Crystal	Symmetry	Method	Shortest distance between two atoms [Å]
monoclinic Zr3Se4	C2/m	r²SCAN	2.681